crystal & symmetry & functional & calculated electronic band gap [eV] \\
\hline
Mo₄Co₃ & P6/mmm, No. 191 & HSE06 & 0.00 \\